Simulation summary

Calculations on Na3VO3S (R3c) with r²SCAN shifted to the HSE06 gap yield a refractive index at 589 nm (across c) of 1.89 and a refractive index at 589 nm (along c) of 2.03.